Computed values

MACE-MPA-0 (machine-learned potential) predicts that YbSi (Cmcm) (-0.8% uniaxial strain along [100]) has a lowest zone-centre optic mode frequency (negative when imaginary) of 71.63 cm⁻¹.
PBE+D3(BJ) gives rock-salt CsI (-1.5% biaxial strain in the (001) plane) a lowest zone-centre optic mode frequency (negative when imaginary) of 62.09 cm⁻¹.
SevenNet-l3i5 (machine-learned potential) gives a sheet of CuSe a lowest zone-centre optic mode frequency (negative when imaginary) of 70.46 cm⁻¹.
PET-OMAD-S (machine-learned potential) predicts that GeHf2N4 (Pm) has a lowest zone-centre optic mode frequency (negative when imaginary) of -179.9 cm⁻¹.
MACE-MPA-0 (machine-learned potential) predicts that HfTa2O6 (P-3m1) (remark: doubtful: it relaxed to a cell whose proportions differ from the given one's by over 8%) has a lowest zone-centre optic mode frequency (negative when imaginary) of 61.16 cm⁻¹.
DFT-PBEsol predicts that Pb3S2Se (Immm) (+1.5% uniaxial strain along [100]) has a lowest zone-centre optic mode frequency (negative when imaginary) of 31.88 cm⁻¹.
MACE-MPA-0 (machine-learned potential) predicts that NaAgClBr (R3m) (+3% biaxial strain in the (0001) plane) has a lowest zone-centre optic mode frequency (negative when imaginary) of 34.18 cm⁻¹.
PET-OMat-S (machine-learned potential) predicts that GaTlSe2 (R-3m) has a lowest zone-centre optic mode frequency (negative when imaginary) of 40.40 cm⁻¹.
DFT-r2SCAN gives Zr2N2S (P6_3/mmc) (+1.5% uniaxial strain along [1-100]) a lowest zone-centre optic mode frequency (negative when imaginary) of 67.43 cm⁻¹, a mean clamped-ion dielectric constant of 8.571 and a polarization-averaged long-wavelength refractive index of 2.928.
MACE-MPA-0 (machine-learned potential) gives NaLiSi2 (Imm2) (remark: doubtful: it relaxed to a cell whose proportions differ from the given one's by over 8%) a lowest zone-centre optic mode frequency (negative when imaginary) of 81.10 cm⁻¹.
DFT-PBE gives NbAs (I4_1md) (+3.6% uniaxial strain along [001]) (remark: doubtful: the k-mesh, or the interpolation on it, may be too coarse) a lowest zone-centre optic mode frequency (negative when imaginary) of 139.4 cm⁻¹.
PET-OMat-S (machine-learned potential) predicts that NbSi2CGe2 (Imm2) has a lowest zone-centre optic mode frequency (negative when imaginary) of 64.05 cm⁻¹.
DFT-PBEsol gives Zr2SbN2 (I4/mmm) (at 2 GPa) a lowest zone-centre optic mode frequency (negative when imaginary) of 53.36 cm⁻¹.
DFT (LDA) gives GaAl2 (P-3m1) (-2.4% biaxial strain in the (0001) plane) (remark: doubtful: the k-mesh, or the interpolation on it, may be too coarse) a lowest zone-centre optic mode frequency (negative when imaginary) of 53.04 cm⁻¹.
PET-MAD-S 1.6 (machine-learned potential) gives ZrN (P6_3/mmc) a lowest zone-centre optic mode frequency (negative when imaginary) of 168.9 cm⁻¹.
MACE-MPA-0 (machine-learned potential) predicts that Ba3Ru2O7 (I4/mmm) has a lowest zone-centre optic mode frequency (negative when imaginary) of 69.39 cm⁻¹.
PET-OMat-S (machine-learned potential) predicts that WVO4 (Cmmm) (remark: doubtful: it relaxed to a cell whose proportions differ from the given one's by over 8%) has a lowest zone-centre optic mode frequency (negative when imaginary) of 153.7 cm⁻¹.
DFT-PBEsol gives In4Sb3N (P-43m) a lowest zone-centre optic mode frequency (negative when imaginary) of 39.51 cm⁻¹.
PET-OMat-S (machine-learned potential) gives MgMnTe2 (R3m) (remark: not the ground state) a lowest zone-centre optic mode frequency (negative when imaginary) of 36.16 cm⁻¹.
Stillinger-Weber (force field) gives Hg4S3Se (P3m1) a lowest zone-centre optic mode frequency (negative when imaginary) of 35.09 cm⁻¹.
DFT-PBE gives VNbN2 (P63/mmc) a lowest zone-centre optic mode frequency (negative when imaginary) of 137.8 cm⁻¹.
MACE-MPA-0 (machine-learned potential) predicts that MnFeNi2 (C2/m) (remark: not the ground state) has a lowest zone-centre optic mode frequency (negative when imaginary) of 111.3 cm⁻¹.
CHGNet 0.3.0+D3(BJ) (machine-learned potential) predicts that NiBr2 (R-3m) (+1.6% biaxial strain in the (0001) plane) has a lowest zone-centre optic mode frequency (negative when imaginary) of 58.05 cm⁻¹.
PET-MAD-S 1.6 (machine-learned potential) predicts that rutile GeO2 (P4_2/mnm) (at 4.5 GPa) has a lowest zone-centre optic mode frequency (negative when imaginary) of 162.9 cm⁻¹.